First-principles data

Calculations on the Cl_C-As_Si complex in 4H-SiC in P6_3mc, hexagonal (4H polytype, charge +1, spin 1/2, on the hexagonal site of C and the hexagonal site of Si, about Cs symmetry, nucleus: Si with 4 C at 1.88 to 1.90 Å, 2.65 Å from the atom with the most spin, mean of 2 alike) with DFT-HSE06 (remark: the isotropic part lacks core polarization) yield a ²⁹Si HFC Axx (principal value of smallest magnitude) of -24.6 MHz, a ²⁹Si principal hyperfine coupling constant (intermediate in magnitude) of -24.9 MHz and a ²⁹Si principal hyperfine coupling constant of largest magnitude of -28.3 MHz. With DFT-HSE06, we obtain for Au on Si's site next to Sb on Si's site in diamond cubic Si in Fd-3m (charge +1, spin 1/2, about Cs symmetry, nucleus: Si with 3 Si at 2.31 to 2.40 Å and 1 Au at 2.41 Å, 4.02 Å from the atom with the most spin, mean of 2 alike) (remark: the ground state is unsure; the isotropic part lacks core polarization) a ²⁹Si HFC Axx (principal value of smallest magnitude) of -3.15 MHz, a ²⁹Si principal hyperfine coupling constant (intermediate in magnitude) of -4.57 MHz and a ²⁹Si principal hyperfine coupling constant of largest magnitude of -23.8 MHz.